Computed values

When the (11-20) surface of Ti2InS in R3m (8.4 Å film) is calculated with DFT-r2SCAN, the electronic DOS in a window of about ±0.2 eV centered on the Fermi energy is 0.784 states/eV per atom.
When the (111) face of cubic Cs2TcBr6 in Fm-3m, No. 225 (12.1-Å-thick slab) is calculated with MACE-MPA-0 (machine-learned potential), the surface energy is 0.06 J m-2.
When a sheet of Ga2TeS is calculated with DFT-PBEsol, the IP is 5.51 eV.
When orthorhombic Fr4RbBr5 in Immm, No. 71 is calculated with DFT-PBEsol, the bulk modulus B is 12 GPa.
We ran BEEF-vdW on the (100) face of orthorhombic ordered PbS0.5Se0.5 in Fmmm, No. 69 (10.6-Å-thick slab) (remark: doubtful: it includes the strain energy of another functional's geometry) and found that its surface energy is 0.50 J m-2.
We ran DFT-r2SCAN on Mg replacing Li (MgLi) (9-fold site) in monoclinic LiP in P2_1/c, No. 14 (substituted fraction x = 1/32) and found that its lattice constant a is 5.609 Å, its unit cell dimension b is 4.959 Å, its c-axis length is 10.22 Å, its average distance from the dopant site to its 9 nearest neighbors is 2.805 Å and its volumetric strain based on volume per atom is 0.180 %.
We ran vdW-DF on tetragonal Rb2TiBr2Cl4 in I4/mmm, No. 139 and found that its polycrystalline shear modulus in the Voigt-Reuss-Hill approximation is 6.71 GPa, its Hill-averaged Young's modulus is 17.30 GPa, its highest Gamma-point phonon wavenumber of the calculated cell is 305.6 cm^-1, its ΔH_mix relative to Rb2TiBr6 (Fm-3m) and Rb2TiCl6 (Fm-3m) is 2.702 meV atom⁻¹, its isotropic Poisson ratio (VRH) is 0.289 and its polycrystalline longitudinal sound velocity is 2.744 km s⁻¹.
When Rh3Ni in I4/mmm is calculated with DFT-HSE06, the net magnetization is 0.53 Bohr magnetons per atom.
When a nanosheet of monoclinic Bi5SbS4Te5 in Cm, No. 8 (1L) is calculated with HSE06+D3(BJ), the CBM depth below vacuum is 4.57 eV.
We ran DFT-r2SCAN on Ti replacing Hf (TiHf) in tetragonal Hf2Ge in I4/mcm, No. 140 (substituted fraction x = 1/16) and found that its substitutional energy is 0.30 eV.
When trigonal Au3Ag7Zn in P3, No. 143 is calculated with HISS (remark: doubtful), the electronic DOS in a window of about ±0.4 eV centered on the Fermi energy is 0.196 states/eV per atom.
When Ge substituting for Ga in a sheet of GaAlSe3 (1 in 6) is calculated with DFT-r2SCAN (remark: doubtful), the IP is 5.34 eV.
When the (001) surface of ZrNiSi in P4/nmm (6.3 Å film) is calculated with DFT-r2SCAN, the work function Φ is 2.85 eV.
When a neutral interstitial H atom (H_{i}) in monoclinic Ba2GaTe4 in P2_1/m, No. 11 (28 atoms per supercell) is calculated with DFT-PBEsol (remark: doubtful), the electronic DOS in a window of about ±0.4 eV centered on the Fermi energy is 0.161 states/eV per atom.
When monoclinic K2CdCl4 in C2/m, No. 12 is calculated with r2SCAN+D3(BJ) (remark: doubtful: it relaxed to a cell whose proportions differ from the given one's by over 8%), the harmonic average of the effective mass of holes over crystal directions is 1.401 m_0.
We ran DFT-PBEsol on N replacing O (NO) (site 4 of 4) in orthorhombic BaPbHf2O6 in Pmm2, No. 25 (16.7% N-doped) (remark: doubtful: the moment doesn't fit the electron count, so bands are partly filled on this k-mesh) and found that its net spin magnetic moment per cell is 0.678 μ_B and its maximum local spin moment is 0.336 μ_B.
We ran optB88-vdW on the (110) face of tetragonal La2PtN2 in I4/mmm, No. 139 (10.5-Å-thick slab) and found that its work function Φ is 2.99 eV.
We ran DFT-HSE06 on rhombohedral Pd7Ag6 in R-3m, No. 166 and found that its theoretical band gap E_g is 0.00 eV.
When the (0001) surface of MgAg4Al2 in R-3m (20.8 Å film) is calculated with DFT-HSE06, the electronic DOS in a window of about ±0.2 eV centered on the Fermi energy is 0.231 states/eV per atom.
We ran DFT-HSE06 on the (101) face of tetragonal Sr5AgZn4 in P4/mmm, No. 123 (11.2-Å-thick slab) and found that its work function Φ is 2.95 eV.
We ran HISS+SOC on a nanosheet of monoclinic HfPt2S2Se4 in C2/m, No. 12 (2L) and found that its average electron effective mass is 0.79 m_0.
When the (110) face of tetragonal Co2AlSi in P4/mmm, No. 123 (7.6-Å-thick slab) is calculated with DFT-PBEsol, the electronic DOS in a window of about ±0.2 eV centered on the Fermi energy is 0.875 states/eV per atom.
When the (110) surface of PdNi3 in P4/mmm (3.6 Å film) is calculated with DFT-r2SCAN, the net magnetization is 0.69 Bohr magnetons per atom.
When Sc3Pd2Cu in P4/mmm is calculated with TM, the electronic DOS in a window of about ±0.4 eV centered on the Fermi energy is 0.711 states/eV per atom.